In(OH)2F in P2_1 by HSE06+D3 => magnetic moment per atom 0.0 μB/atom
ScHf3C4 in R-3m by r2SCAN => magnetic moment per atom 0.0 μB/atom
Lu6Pt14Cu7Be in P-1 by r2SCAN => magnetic moment per atom 0.0 μB/atom
Rb2Mg2BrCl5 in P4/mmm by r2SCAN+rVV10 => magnetic moment per atom 0.0 μB/atom
Ni3Si2 in Cmcm by r2SCAN => magnetic moment per atom 0.0 μB/atom
La3Pd2 in C2/m by r2SCAN => magnetic moment per atom 0.1 μB/atom
KPt2Sn in P6_3/mmc by r2SCAN => magnetic moment per atom 0.0 μB/atom
Mg6PtHf5I36 in P321 by HSEsol => magnetic moment per atom 0.0 μB/atom
Ag16PbMg8Si7Se32 in P-42m by HSEsol => magnetic moment per atom 0.0 μB/atom
CsAgUSe3 in Cmcm by r2SCAN+rVV10 (remark: the magnetic order is undecided) => magnetic moment per atom 0.3 μB/atom
NaLi4CuAs2 in R3m by r2SCAN => magnetic moment per atom 0.0 μB/atom
GeNbO3F in P21/c by r2SCAN+rVV10 => magnetic moment per atom 0.0 μB/atom
Ca3GaO in Pm-3m by r2SCAN => magnetic moment per atom 0.0 μB/atom
CrTi23O48 in Pmmm by r2SCAN+U => magnetic moment per atom 0.0 μB/atom
Nb7C6 in R-3 by PBEsol => magnetic moment per atom 0.0 μB/atom
Si6B15N14 in P-3 by r2SCAN => magnetic moment per atom 0.0 μB/atom
Ag2ZnSiTe4 in I-4 by r2SCAN => magnetic moment per atom 0.0 μB/atom
AgMn12Se12At in P1 by HSE06 => magnetic moment per atom 0.0 μB/atom
Li2MgCl4 in P4122 by r2SCAN+rVV10 => magnetic moment per atom 0.0 μB/atom
Mg2PtGa3 in Cmcm by r2SCAN => magnetic moment per atom 0.0 μB/atom
ZnBeTe2 in R3m by HSE06+D3 => magnetic moment per atom 0.0 μB/atom
Sc17Co8Ga7 in Fm-3m by r2SCAN => magnetic moment per atom 0.0 μB/atom
LaMoB4 in Pbam by r2SCAN => magnetic moment per atom 0.0 μB/atom
TlCoO2(OH)2 in Pc by r2SCAN+rVV10 => magnetic moment per atom 0.0 μB/atom